Calculated properties

Compound & Space group & Theory & CIE L* & CIELAB a* (+ red, − green) & Yellowness (b*) & CIE 1976 a,b chroma \\
\hline
O1 P1 Sb1 Sc3 & P21/m & DFT (r2SCAN) & 67 & -3 & -2 & 4 \\